Compound	Functional	r(Nb–I) for the bond formed in the first product [Å]	MBO of the newly formed Nb–I bond in product 1	Hirshfeld charge of Nb in the first product [e]	H-N distance (new bond, second product) [Å]	Mayer bond index for the H-N bond formed in the second product
gas-phase protolysis Nb((CH3)3CN)(N(CH3)2)3 + HI → Nb((CH3)3CN)(N(CH3)2)2I + HN(CH3)2	ωB97X-D3(BJ)	2.69	0.94	0.69	1.01	0.98